Calculated properties

## orthorhombic Ba2MnS3(101) surface (space group Pnma, No. 62), terminated by Ba over 2 S and BaS
r²SCAN+rVV10 results
μ_loc (topmost Mn atoms): 4.07 μ_B

## NbMn2 (space group P63/mmc), (10-10) surface, ending in Mn over 2 Nb
DFT (r2SCAN) results
μ_loc (topmost Mn atoms): 3.95 μ_B

## orthorhombic PbS4Yb2(110) surface (space group Pnma, No. 62), terminated by S (out of Pb2S2) over Yb (out of YbS), half a layer of S, S (out of YbS), YbS, Pb2S (out of Pb2S2) and YbS
r²SCAN+rVV10 results
μ_loc (topmost Yb atoms): 0.47 μ_B

## tetragonal Al8Cu4Eu(110) surface (space group I4/mmm, No. 139), terminated by half a layer of EuCu2 over 2 Al
DFT (r2SCAN) results
μ_loc (topmost Eu atoms): 6.89 μ_B